{"compound": "fluorite calcium fluoride", "system": "calcium-site scandium", "method": "DD-RSH-CAM", "d_min(Sc–F), q = -3 [Å]": 2.09, "Sc displacement from the ideal lattice site, charge state -3 [Å]": 0.21}